First-principles data

crystal, case, method, remark, result
TiN(100) (clean surface), "reaction AlMe2(OiPr) → C5H12AlO* + H* (by C-H scission, with the H going to the surface's N; AlMe2(OiPr) = isopropoxodimethylaluminium), A = 1.16 nm² per cell", optB88-vdW//r²SCAN+rVV10, r2SCAN+rVV10 missed its lab check on barriers, activation energy E_a referenced to the adsorbed state 1.47 eV; TS energy relative to separated reactants -1.18 eV
gaseous C2F3I, name: trifluoroiodoethylene, B2GP-PLYP-D3(BJ)//ωB97X-D3(BJ), -, vertical IP 9.45 eV; adiabatic ionization potential 9.20 eV
isolated neutral Tc–Sn atom pair, "lowest-energy state found, ratio of the interatomic potential to the unscreened nuclear repulsion", scalar-relativistic r²SCAN, not checked against measurements; r2SCAN's free Tc atom has a configuration that isn't the lowest in CCSD(T), screening function χ at an internuclear separation of 1.1 Å 0.00558; screening function χ at an internuclear separation of 1.2 Å 0.00403; screening function χ at an internuclear separation of 1.3 Å 0.00288; screening function χ at an internuclear separation of 1.4 Å 0.00205; screening function χ at an internuclear separation of 1.5 Å 0.00143; screening function χ at an internuclear separation of 1.6 Å 0.000960
adsorbed MoCl₅ on clean RuAl(110), "adsorbed as the whole molecule, 1.00 per square nanometre", rev-vdW-DF2, "the same calculation in r2SCAN+rVV10 missed its lab check; at best metastable, as a reacted form is lower in r2SCAN+rVV10", adsorption energy (negative if bound) -4.54 eV